LDA (VWN) gives SrAuAs (P-6m2) a density of states within about 0.2 eV of the Fermi level of 0.243 states/eV per atom and a mean Fermi velocity of 3.728 10⁵ m/s.

optPBE-vdW gives Y₃Ag₄Al₂ (C2/m) a density of states within about 0.2 eV of the Fermi level of 0.705 states/eV per atom.

DFT-HSE06 gives Nb₃MoN₃ (Immm) a density of states within about 0.2 eV of the Fermi level of 0.263 states/eV per atom.

DFT-PBEsol gives RhCuAl₄ (C2/m) a density of states within about 0.2 eV of the Fermi level of 0.291 states/eV per atom.

DFT-r2SCAN gives Hf3PN (Cmcm) a density of states within about 0.2 eV of the Fermi level of 0.263 states/eV per atom, a shear modulus (Hill average) of 119.2 GPa, a Young's modulus (Hill average) of 296.8 GPa, a Poisson's ratio (Hill average) of 0.245, a longitudinal speed of sound in a polycrystal of 5.302 km/s and a transverse speed of sound in a polycrystal of 3.081 km/s.

DFT-r2SCAN gives AuLi₂ (Immm) a density of states within about 0.2 eV of the Fermi level of 0.258 states/eV per atom and a mean Fermi velocity of 8.449 10⁵ m/s.

DFT-HSE06 gives BaRu2GeP (I4mm) a density of states within about 0.2 eV of the Fermi level of 0.325 states/eV per atom, a shear modulus (Hill average) of 58.29 GPa, a Young's modulus (Hill average) of 139.7 GPa, an elastic constant C11 of 208.8 GPa, an elastic constant C12 of 69.62 GPa and an elastic constant C13 of 39.87 GPa.

r2SCAN-L gives Ni4AuIn (C2/m) a density of states within about 0.2 eV of the Fermi level of 1.252 states/eV per atom.

MS0 gives Ag₃In₂Sn₃ (R-3m) a density of states within about 0.2 eV of the Fermi level of 0.327 states/eV per atom.

DFT-PBEsol gives TaSiGe (P3112) (-2.4% uniaxial strain along [0001]) a density of states within about 0.2 eV of the Fermi level of 0.335 states/eV per atom, an energy relative to the unstrained cell of 12.34 meV/atom and a uniaxial stress, positive in tension of -11.27 GPa.

r2SCAN+rVV10 predicts that BiInAs₂ (R3m) has a density of states within about 0.2 eV of the Fermi level of 0.457 states/eV per atom and a mean Fermi velocity of 6.100 10⁵ m/s.

DFT-r2SCAN predicts that GaSnBi (I4mm) (+1% biaxial strain in the (100) plane) has a density of states within about 0.2 eV of the Fermi level of 0.491 states/eV per atom, a mean Fermi velocity of 11.20 10⁵ m/s and a mean in-plane stress, positive in tension of 0.631 GPa.

LAK predicts that Cs₂AgSiBr₅Cl (I4mm) has a density of states within about 0.2 eV of the Fermi level of 0.139 states/eV per atom.

PBEsol+SOC predicts that Co2PtNi (P4/mmm) has a density of states within about 0.2 eV of the Fermi level of 1.053 states/eV per atom, a largest spin moment on one atom of 1.737 μB and a largest orbital moment on one atom, in size of 0.094 μB.

DFT (LDA) predicts that Mg₃Cu₄Sn (I4/mmm) has a density of states within about 0.2 eV of the Fermi level of 0.230 states/eV per atom.

DFT (LDA) gives ZrTiPd₂Si₄ (Pm) (-0.75% biaxial strain in the (001) plane) a density of states within about 0.2 eV of the Fermi level of 0.433 states/eV per atom.

DFT (LDA) gives Ni₂AuIn₂ (P3m1) (at 16 GPa) a density of states within about 0.2 eV of the Fermi level of 0.467 states/eV per atom.

vdW-DF gives SrPdMnGe₂ (I-4m2) a density of states within about 0.2 eV of the Fermi level of 0.475 states/eV per atom, a spin polarisation near the Fermi level of 22.88 % and a largest spin moment on one atom of 3.171 μB.

HISS predicts that Ru₂CoPt₄Ag (P4/mmm) has a density of states within about 0.2 eV of the Fermi level of 0.315 states/eV per atom, a spin polarisation near the Fermi level of -30.84 % and a largest spin moment on one atom of 2.822 μB.

vdW-DF gives La₂NP (P4/nmm) (at 2 GPa) a density of states within about 0.2 eV of the Fermi level of 0.126 states/eV per atom.

r2SCAN+rVV10 gives Fe₇Ni (Fm-3m) (remark: not the ground state; doubtful: the average over energy may be far from the value at the Fermi level itself, and can even change the other way) a density of states within about 0.2 eV of the Fermi level of 0.895 states/eV per atom.

DFT-r2SCAN predicts that YNiGe (P63/mmc) (on the lattice of LaNiGe) has a density of states within about 0.2 eV of the Fermi level of 0.874 states/eV per atom, a spin polarisation near the Fermi level of -8.44 % and a largest spin moment on one atom of 0.062 μB.

DFT (LDA) predicts that Pt₂Cu (Fd-3m) has a density of states within about 0.2 eV of the Fermi level of 0.430 states/eV per atom.

DFT-r2SCAN predicts that Ta4Mo2C3 (P3m1) (on the lattice of Ta4Cr2C3) (remark: doubtful: the average over energy may be far from the value at the Fermi level itself, and can even change the other way) has a density of states within about 0.2 eV of the Fermi level of 0.303 states/eV per atom.

MS-B86bl predicts that Ba₂Au₃Se₂Te₂ (I4/mmm) has a density of states within about 0.2 eV of the Fermi level of 0.214 states/eV per atom.

DFT-r2SCAN predicts that Ba₂UCuS₆ (Fm-3m) has a density of states within about 0.2 eV of the Fermi level of 0.808 states/eV per atom.

rev-vdW-DF2+SOC predicts that Mn₆CO₂ (P-31m) (at 10 GPa) has a density of states within about 0.2 eV of the Fermi level of 1.033 states/eV per atom, a largest spin moment on one atom of 2.031 μB and a largest orbital moment on one atom, in size of 0.002 μB.

DFT-HSE06 gives PdCu₂Al (P4/mmm) a density of states within about 0.2 eV of the Fermi level of 0.287 states/eV per atom and a mean Fermi velocity of 9.495 10⁵ m/s.

DFT-HSE06 predicts that L21 MnCo₂Sn (+1.5% biaxial strain in the (111) plane) has a density of states within about 0.2 eV of the Fermi level of 0.612 states/eV per atom, a spin polarisation near the Fermi level of -55.22 % and a largest spin moment on one atom of 3.835 μB. In experiments on unstrained MnCo2Sn (L2_1, Fm-3m), the ordered moment is 4 μB (for Mn).

DFT-r2SCAN gives Hf₂In₂C (R-3m) (+3% biaxial strain in the (0001) plane, other dimensions held) a density of states within about 0.2 eV of the Fermi level of 0.332 states/eV per atom and a mean in-plane stress, positive in tension of 7.191 GPa.

DFT-PBEsol predicts that ScPd₂Pb (Fm-3m) has a density of states within about 0.2 eV of the Fermi level of 0.485 states/eV per atom and a mean Fermi velocity of 5.286 10⁵ m/s.

DFT-r2SCAN gives ZrTa3 (Fm-3m) a density of states within about 0.2 eV of the Fermi level of 1.458 states/eV per atom and a mean Fermi velocity of 4.800 10⁵ m/s.